Calculated properties

compound, system, method, remark, result
H/Si(110) at a coverage of one H on every top-layer Si atom, "etch step (*Si)(*SiH)2SiCl + Cl2(g) → (*SiH)2SiCl2 + *SiCl (Cl2 breaking the Si-Si back bond), 1.25 nm² slab model", r²SCAN+rVV10, not checked against measurements, product energy relative to the separated reactants -2.45 eV
the reaction HCOOH* → HCO* + OH* on Mo(110) precovered with 6.2 O per nm², 1.12 nm² cell, r²SCAN+rVV10//rev-vdW-DF2, not checked against measurements, ΔE of reaction with adsorbates at infinite separation -1.48 eV